Compound	Space group	System	Functional	Remark	Result
niobium disilicide	P6₂22	H-vacancy pair (Hᵢ–Vac(Nb))	r2SCAN	-	relaxation volume V_rel calculated with a supercell of 243 lattice sites -2.7 Å³; shortest defect–Si distance 1.77 angstrom; d(H–vac) 1.71 angstrom; QTAIM charge of the H defect atom -0.54 e
β-gallium oxide	-	Fe-Hf pair (Fe(Ga)–Hf(Ga)), most stable configuration of each charge state	r2SCAN	not checked against measurements	Ω_rel at q = 0 11.9 Å³
Mo3Al	Pm-3n	He migration by the interstitial mechanism, at the highest saddle for diffusion in three dimensions, He next to 3 Mo and 1 Al	r2SCAN	rough, from a coarse k-mesh	defect relaxation volume 6.8 Å³
m-zirconia	-	La-H pair (La(Zr)–Hᵢ), most stable configuration of each charge state	r2SCAN	not checked against measurements	Ω_rel at q = 0 17.2 Å³; strain derivative of the formation energy in charge state 0 under tensile biaxial strain in the (001) plane -271 meV/%; dE_f/dε (uniaxial stress ∥ [100], tensile ε > 0, q = 0) -109 meV/%
monoclinic HfO2	P21/c	In on Hf's site next to interstitial Li, in its lowest form at each charge	HSE06	not checked against measurements	Ω_rel at q = 0 5.1 Å³; strain derivative of the formation energy in charge state 0 under tensile biaxial strain in the (001) plane -77 meV/%; dE_f/dε (uniaxial stress ∥ [100], tensile ε > 0, q = 0) -52 meV/%
carbon	Fd-3m	Be-Ge pair (Be(C)–Ge(C)), most stable configuration of each charge state	r2SCAN	-	Ω_rel at q = 0 11.3 Å³; strain derivative of the formation energy in charge state 0 under tensile biaxial strain in the (001) plane -567 meV/%; dE_f/dε for uniaxial stress ∥ [110] (ε > 0 in tension, q = 0, min. over orientations) -400 meV/%; highest slope of formation energy vs. tensile strain among defect orientations, uniaxial stress along [110], charge 0 -160 meV/%
α-alumina	-	Y-H pair (Y(Al)–Hᵢ), most stable configuration of each charge state	r2SCAN	not checked against measurements	V_rel (q = -1, EF = VBM) 18.4 Å³; V_rel (q = -1, EF = CBM) 10.5 Å³; biaxial strain coefficient of the formation energy ((001) plane, tensile strain positive) in charge state -1, Fermi energy at the valence-band maximum -656 meV/%; linear coefficient of E_f(ε) for uniaxial stress in the [100] direction, ε > 0 in tension, charge state -1, εF at the VBM -232 meV/%
fcc platinum	-	In-vacancy pair (In(Pt)–Vac(Pt)), at the lowest point of the migration energy curve	RPBE	the same calculation in PBEsol missed its lab check	defect relaxation volume -2.7 Å³
3C-SiC	F-43m	N on C's site next to a vacancy of Si, in its lowest form at each charge	r2SCAN	the spin is unsure; not checked against measurements	Ω_rel at q = 0 0.5 Å³; lower bound over defect orientations of the formation energy change per unit tensile biaxial strain in the (001) plane, defect charge 0 -25 meV/%; upper bound over defect orientations of the formation energy change per unit tensile biaxial strain in the (001) plane, defect charge 0 -2 meV/%; dE_f/dε for uniaxial stress ∥ [110] (ε > 0 in tension, q = 0, min. over orientations) -35 meV/%; highest slope of formation energy vs. tensile strain among defect orientations, uniaxial stress along [110], charge 0 31 meV/%
HZO	Pc	Ga-Ti pair (Ga(Hf)–Ti(Hf)), ordered alloy, ground-state structure in each charge state	HSE06	the pair may not be bound; not checked against measurements	V_rel (q = -3, EF = VBM) 4.9 Å³; V_rel (q = -3, EF = CBM) -0.3 Å³
hexagonal germanium dioxide	-	Al-N pair (Al(Ge)–N(O)), most stable configuration of each charge state	HSE06	the pair may not be bound; not checked against measurements	V_rel (q = -1, EF = VBM) 6.5 Å³; V_rel (q = -1, EF = CBM) -2.5 Å³
diamond cubic silicon	Fd-3m	As-Pt pair (As(Si)–Pt(Si)), most stable configuration of each charge state	r2SCAN	-	V_rel (q = +1, EF = VBM) 0.5 Å³; V_rel (q = +1, EF = CBM) -2.3 Å³; biaxial strain coefficient of the formation energy ((001) plane, tensile strain positive) in charge state +1, Fermi energy at the valence-band maximum -4 meV/%; strain derivative of the defect formation energy for uniaxial stress along [110] (tensile strain positive), charge state +1, EF at the VBM, minimum over defect orientations -64 meV/%; max ∂E_form/∂ε for [110] uniaxial stress, tension positive, maximum taken over orientations, charge state q = +1, εF = VBM 61 meV/%
zinc-blende InP	F-43m	interstitial He, in the lowest form on its migration path	r2SCAN	a rival form or path lies close; this method missed its lab check	Ω_rel at q = 0 4.0 Å³
cubic Y2O3	Ia-3	N on O's site next to Si on Y's site, in its lowest form at each charge	DD-r2SCAN	not checked against measurements	V_rel (q = +1, EF = VBM) -10.9 Å³; V_rel (q = +1, EF = CBM) -6.2 Å³
C-type scandium oxide	-	N-vacancy pair (N(O)–Vac(Sc)), most stable configuration of each charge state	r2SCAN	not checked against measurements	V_rel (q = +2, EF = VBM) 4.0 Å³; V_rel (q = +2, EF = CBM) 6.7 Å³; minimum dE_f/dε over defect orientations for biaxial tensile strain in the (001) plane, q = +2, EF at the VBM -62 meV/%; biaxial strain coefficient of the defect formation energy ((001) plane, tensile positive), highest value over all orientations, charge state +2, Fermi energy at the valence-band edge -38 meV/%; strain derivative of the defect formation energy for uniaxial stress along [110] (tensile strain positive), charge state +2, EF at the VBM, minimum over defect orientations -48 meV/%; max ∂E_form/∂ε for [110] uniaxial stress, tension positive, maximum taken over orientations, charge state q = +2, εF = VBM 19 meV/%
cubic boron arsenide	-	He at an interstitial site (Heᵢ), at the lowest point of the migration energy curve	r2SCAN	not checked against measurements	Ω_rel at q = 0 4.9 Å³
tungsten mononitride	Pm-3m	Br hopping between interstitial positions, Br on the N site with that atom kicked out in the ground state, at the highest saddle point for 3D diffusion, where Br has 5 N and 2 W neighbors	r2SCAN	rough, from a coarse k-mesh	defect relaxation volume 12.2 Å³
β-Si3N4	P63/m	Fe on Si's site, in its lowest form at each charge	r2SCAN	not checked against measurements	V_rel (q = -2, EF = VBM) 10.2 Å³; V_rel (q = -2, EF = CBM) 5.6 Å³
zincblende gallium arsenide	F-43m	O-Zn pair (O(As)–Zn(Ga)), most stable configuration of each charge state	DD-r2SCAN	-	Ω_rel at q = 0 -16.8 Å³; strain derivative of the formation energy in charge state 0 under tensile biaxial strain in the (001) plane 90 meV/%; dE_f/dε for uniaxial stress ∥ [110] (ε > 0 in tension, q = 0, min. over orientations) 15 meV/%; highest slope of formation energy vs. tensile strain among defect orientations, uniaxial stress along [110], charge 0 73 meV/%
wurtzite aluminum nitride	P6₃mc	Be-C pair (Be(Al)–C(N)), most stable configuration of each charge state	r2SCAN	not checked against measurements	Ω_rel at q = 0 0.9 Å³; strain derivative of the formation energy in charge state 0 under tensile biaxial strain in the (001) plane -36 meV/%; dE_f/dε (uniaxial stress ∥ [100], tensile ε > 0, q = 0) -13 meV/%
bromellite (beryllium oxide)	-	F-vacancy pair (F(O)–Vac(O)), most stable configuration of each charge state	HSE06	not checked against measurements	V_rel (q = -1, EF = VBM) 4.4 Å³; V_rel (q = -1, EF = CBM) -3.6 Å³; biaxial strain coefficient of the formation energy ((001) plane, tensile strain positive) in charge state -1, Fermi energy at the valence-band maximum 45 meV/%; strain derivative of the defect formation energy for uniaxial stress along [100] (tensile strain positive), charge state -1, EF at the VBM, minimum over defect orientations 16 meV/%; max ∂E_form/∂ε for [100] uniaxial stress, tension positive, maximum taken over orientations, charge state q = -1, εF = VBM 18 meV/%
zincblende SiGe	-	Sn-vacancy pair (Sn(Ge)–Vac(Si)), ordered alloy, ground-state structure in each charge state	r2SCAN	not checked against measurements	V_rel (q = -2, EF = VBM) -11.8 Å³; V_rel (q = -2, EF = CBM) -6.2 Å³; biaxial strain coefficient of the formation energy ((001) plane, tensile strain positive) in charge state -2, Fermi energy at the valence-band maximum 81 meV/%; strain derivative of the defect formation energy for uniaxial stress along [110] (tensile strain positive), charge state -2, EF at the VBM, minimum over defect orientations -39 meV/%; max ∂E_form/∂ε for [110] uniaxial stress, tension positive, maximum taken over orientations, charge state q = -2, εF = VBM 117 meV/%
rutile SnO2	P42/mnm	Nb on Sn's site next to Zn on Sn's site, in its lowest form at each charge	HSE06	not checked against measurements	V_rel (q = +1, EF = VBM) 1.3 Å³; V_rel (q = +1, EF = CBM) 10.1 Å³
zincblende gallium phosphide	F-43m	N-Zn pair (N(P)–Zn(Ga)), most stable configuration of each charge state	r2SCAN	not checked against measurements	V_rel (q = -1, EF = VBM) -22.4 Å³; V_rel (q = -1, EF = CBM) -19.4 Å³; biaxial strain coefficient of the formation energy ((001) plane, tensile strain positive) in charge state -1, Fermi energy at the valence-band maximum 141 meV/%; strain derivative of the defect formation energy for uniaxial stress along [110] (tensile strain positive), charge state -1, EF at the VBM, minimum over defect orientations 65 meV/%; max ∂E_form/∂ε for [110] uniaxial stress, tension positive, maximum taken over orientations, charge state q = -1, εF = VBM 73 meV/%